DFT results

Q: What does B2GP-PLYP-D3(BJ)//ωB97X-D3(BJ) give for the gas-phase dissociative electron attachment e⁻ + RuOCl → RuO + Cl⁻ (remark: not checked against measurements; a ground state's spin is unsure)?
A: The minimum energy thermochemically required for the reaction at 0 K is 0.08 eV.

Task: estimate the ωB97M-V//ωB97X-D3(BJ) result for the breakup of the free negative ion MoF$_{4}$Cl⁻ into MoF$_{3}$Cl and F⁻ fragments (remark: not checked against measurements).
Answer: D(0 K) 4.16 eV

Q: What does scalar-relativistic r2SCAN give for an isolated pair of neutral F and Al atoms (lowest electronic state found, relative to the separate atoms) (remark: not checked against measurements)?
A: The interaction energy at a separation of 0.8 Å is 76.35 eV, the interaction energy at a separation of 0.9 Å is 41.53 eV, the interaction energy at a separation of 1 Å is 20.32 eV, the interaction energy at a separation of 1.1 Å is 7.888 eV, the interaction energy at a separation of 1.2 Å is 0.738 eV and the interaction energy at a separation of 1.3 Å is -3.271 eV.

Q: What does transition-state theory on optB88-vdW//r2SCAN+rVV10 give for the reaction O-H* + MoO2(acac)2 → O-MoO(OH)(acac)2* (MoO2(acac)2 = bis(acetylacetonato)dioxomolybdenum) on amorphous TiO$_{2}$ with 4.1 OH/nm² (at a gas pressure of 10 Pa, in a 1.46 nm² simulation cell) (remark: r2SCAN+rVV10 missed its lab check on sticking probabilities; a higher saddle may lie on the way; a lower path may exist; a lower, reacted state exists; one patch of a glass that a learned potential made; the product can fall back, so it assumes a further step that takes 1 s; with estimated vibrations)?
A: The log10 of net reaction events per site per second at 150 °C, disregarding competing reactions is -6.7, the log10 of net reaction events per site per second at 250 °C, disregarding competing reactions is -5.8, the log10 of net reaction events per site per second at 350 °C, disregarding competing reactions is -7.1 and the log10 of net reaction events per site per second at 450 °C, disregarding competing reactions is -8.5.

Task: estimate the CCSD(T) with measured sublimation enthalpies result for the reaction MoHCp(CO)3(g) + 1/4 CH3CH2OH(g) → Mo(s) + 13/8 CH2CHCCH(g) + 1/4 CH3CHO(g) + 3/2 CO2(g).
Answer: reaction enthalpy at 298 K 2.46 eV

Q: What does r2SCAN+SOC + Boltzmann transport with a constant mean free path give for TiPt$_{8}$ (I4/mmm) (at the r2SCAN equilibrium geometry) (remark: not checked against measurements)?
A: The transverse orbital magnetoresistance Δρ/ρ at Bλ = 100 T nm (averaged over three axes) is 1.8 %, the transverse orbital magnetoresistance Δρ/ρ at Bλ = 1000 T nm (averaged over three axes) is 52 %, the longitudinal orbital magnetoresistance Δρ/ρ at Bℓ = 100 T nm, averaged over three axes is 0.72 % and the longitudinal orbital magnetoresistance Δρ/ρ at Bℓ = 1000 T nm, averaged over three axes is 12 %.

Task: estimate the HSE06 on r2SCAN+rVV10 geometries result for Ce-doped o-ZrO$_{2}$ (Pca2₁) at 12.5% cation substitution with clustered dopants (stress-free Zr$_{28}$Ce$_{4}$O$_{64}$ supercell, uniform ferroelectric switching through the tetragonal phase).
Answer: calculated bandgap (at the transition state) 4.02 eV

Q: What does LDA give for Sr$_{5}$Ti$_{4}$O$_{13}$ (Ruddlesden-Popper) ((001) film at -0.5% biaxial strain, space group Ccce, the ideal Ruddlesden-Popper cell's axes a ≤ b) (remark: not checked against measurements)?
A: The lattice constant a is 3.829 Å, the lattice parameter b is 3.829 Å, the cell length c is 35.646 Å, the volume per formula unit is 261.25 Å³ and the average inter-octahedral bond angle at the shared anions is 173.8 degrees.

Q: What does HSE06 on r2SCAN geometries give for a Ga atom (bonded to 4 O; 3.31 Å from the defect) at interstitial H (charge -1; as H on metal; nearest metals Ga at 1.6 Å, In at 2.2 Å, Ga at 3.0 Å, Zn at 3.0 Å and Ga at 3.3 Å) in amorphous In-Ga-Zn oxide (In:Ga:Zn = 2:3:1) (remark: such values missed their lab check; a learned potential made the glass; usually not the lowest form at this charge; includes a lasting rearrangement of the glass)?
A: The ⁷¹Ga quadrupole coupling constant (C_Q) is 13.8 MHz.

Task: estimate the LDA result for cubic rocksalt (B1) Ga$_{0.75}$Sc$_{0.25}$N with 2.08% lutetium substitution on the cation sublattice (zero pressure, one Ga$_{35}$Sc$_{12}$LuN$_{48}$ SQS) (remark: the same calculation in r2SCAN+rVV10 missed its lab check).
Answer: total energy relative to the wurtzite structure 421.7 meV per formula unit

Q: What does r²SCAN give for Ta at the coincidence interface of Ru(0001) with bcc Ta(110) (substituting on the most compressed Ru site, one solute atom per 0.76 nm², matched at 6:5 surface cells, rotated by 19.5°, Ta strained by 0.2% and -1.8%) (remark: not checked against measurements; an idealized interface, with no sites tried inside the Ta)?
A: The energy of the segregated solute minus that of the solute on a substitutional site in bulk Ru is 0.04 eV.

Q: What does HSE06-D3//r2SCAN+rVV10 give for the XeF$_{2}$/α-Al$_{2}$O$_{3}$(0001) adsorption system, bare surface (adsorbed without dissociation, 0.73/nm²) (remark: not checked against measurements; at best metastable, as a reacted form is lower in r2SCAN+rVV10)?
A: The adsorption energy, defined as E(adsorbate/surface) − E(surface) − E(free adsorbate) is -1.52 eV.

Q: What does CCSD(T)//ωB97X-D3(BJ) give for the gas-phase ion-pair formation e⁻ + Si2Me6 → SiMe3⁺ + SiMe3⁻ + e⁻ (remark: not checked against measurements)?
A: The minimum energy thermochemically required for the reaction at 0 K is 8.79 eV.

Task: estimate the PBEsol with a finer k-mesh on r2SCAN+rVV10 geometries result for a shorted capacitor of tetragonal (P4mm) PbTiO3 (001) between SrO-ended SrMoO3(001) electrodes (17 cation planes thick, ending in TiO2, cubic perovskite SrMoO3 strained to fit the film, abrupt single-domain model) (remark: the same calculation in HSE06 missed its lab check; sensitive to the k-mesh; carriers spilled into the film in r2SCAN+rVV10, so barriers and fields reflect a pinned band edge, not the interface).
Answer: electron Schottky barrier height with polarization pointing away from the interface 0.54 eV, electron Schottky barrier height with polarization pointing toward the interface -0.57 eV, p-type SBH (polarization away from the interface) 1.07 eV and φ$_{Bp}$ at the interface where P points from the film into the electrode 2.18 eV

Q: What does HSE06-D3(BJ)//r2SCAN+rVV10 give for the etch step (*Si)2(*SiI)SiI + HI(g) → (*Si)2SiI2 + *SiHI (HI breaking the Si-Si dimer bond) on Si(100)-(2×1), with one I on each dimer atom (1.18 nm² cell) (remark: not checked against measurements; includes the strain of a crowded layer)?
A: The ΔE$_{ads}$ before reaction (negative if bound) is -0.30 eV and the reaction energy relative to the separated reactants is 1.17 eV.

Task: estimate the CCSD(T)//ωB97X-D3(BJ) result for the appearance of F⁺ from gaseous LuOF under electron impact (co-products: LuO + 2 e⁻) (remark: not checked against measurements).
Answer: minimum energy thermochemically required for the reaction at 0 K 23.00 eV

Q: What does ωB97M-V//ωB97X-D3(BJ) give for the gas-phase dissociation C2F5Cl⁺ → CF2ClCF2⁺ + F (parent molecule: chloropentafluoroethane) (remark: not checked against measurements)?
A: The D(0 K) is 2.30 eV.

Task: estimate the ωB97M(2)//PBE0-D3(BJ) result for the gas-phase reaction Ta(OtBu)5 + NH3 → Ta(NH2)(OtBu)4 + tBuOH (remark: not checked against measurements; the saddle lies below the separated products; the barrier from the reactants' complex may be much higher).
Answer: ΔH^‡ at 298 K for one step, referenced to isolated reactants 14.9 kJ mol⁻¹

Q: What does transition-state theory on HSE06-D3(BJ)//r2SCAN+rVV10 (no better than guessing on published processes) give for the initial uptake of tetrakis(ethylmethylamido)hafnium with no inhibitor on Si(100)-(2×1) surface with two H per dimer (one on each atom) versus an amorphous SiO$_{2}$ surface with 4.1 OH sites per nm² (10 Pa precursor partial pressure) (remark: r2SCAN+rVV10 missed its lab check on sticking probabilities; first steps on ideal surfaces, not a film's selectivity; one patch of a glass that a learned potential made; the slab has a lower form; this approach missed its lab check on selectivity; uptake on SiO2 may be too high)?
A: The log10 of the uptake rate on H-terminated Si normalized to that on SiO$_{2}$ at 150 °C is -3.1, the log10 of the uptake rate on H-terminated Si normalized to that on SiO$_{2}$ at 250 °C is -4.0 and the log10 of the uptake rate on H-terminated Si normalized to that on SiO$_{2}$ at 350 °C is -4.8.

Q: What does r²SCAN give for a free-standing (111) slab, 1.76 nm thick, of Rh (rhodium) (Fm$\bar{3}$m) (thickness: 8 atomic layers, adsorbate: H (ordered, top side only), coverage: 8 atoms/nm²) (remark: this method missed its lab check on elements' work functions; magnetic here, unlike the bulk, perhaps spuriously)?
A: The work function Φ averaged over both faces is 5.18 eV.

Task: estimate the harmonic transition-state theory on optB88-vdW//rev-vdW-DF2 result for chlorine transfer from cyclo[CH(SiCl$_{3}$)CHCHCHCH]* to the Sc/Si-terminated ScSi(010) surface (forming cyclo[CH(SiCl$_{2}$)CHCHCHCH]* + Cl*, axes c < a < b) (remark: the same calculation in rev-vdW-DF2 missed its lab check on barriers; the program warned about an electronic state).
Answer: log10 of the backward rate constant in site⁻¹ s⁻¹ at 300 °C and unit coverages -11.4

Q: What does r2SCAN-D4/SMD//B3LYP-D4 give for Si–O bond rupture on acid hydrolysis of Si(OH)$_{3}$-OH with H$_{3}$O⁺ in aqueous medium (1 M etchant, 3 more waters treated explicitly, associative channel) (remark: this method missed its lab check; probably too high, as the hydronium must stay beside the bond)?
A: The Gibbs free energy of the reactant complex relative to the separated reactants at 25 °C is 24.5 kJ mol⁻¹, the Gibbs free energy of the first transition state (Si-O bond formation and H transfer) relative to the separated reactants at 25 °C is 60.6 kJ mol⁻¹, the free energy of the adduct intermediate relative to the isolated reactants at 25 °C is 64.9 kJ mol⁻¹, the Gibbs free energy of TS2 (Si–O bond cleavage with H transfer) relative to the separated reactants at 25 °C is 59.9 kJ mol⁻¹ and the Gibbs free energy change from the separated reactants to the product complex at 25 °C is 23.5 kJ mol⁻¹.

Task: estimate the rev-vdW-DF2 result for the reaction AlH(acac)* → Al(acac)* + H* on Al/Ni-terminated NiAl(110) (acac: acetylacetonate) (remark: this method puts whole depositions too far uphill).
Answer: reaction energy E$_{rxn}$, non-interacting separate adsorbates -0.06 eV

Q: What does rev-vdW-DF2//r2SCAN+rVV10 give for the reaction 1/2 Br2(g) → Br(surface) on initially bare Si0.5Ge0.5(100), with buckled dimers (p(2×2)), after adsorbing 4.9 Br per nm² (A = 1.23 nm² per surface cell) (remark: r2SCAN+rVV10 missed its lab check on metals; one random arrangement of the alloy)?
A: The average reaction energy from zero to this coverage is -1.97 eV and the mean energy change of the reaction on going from 3.3 nm⁻² to this coverage is -1.82 eV.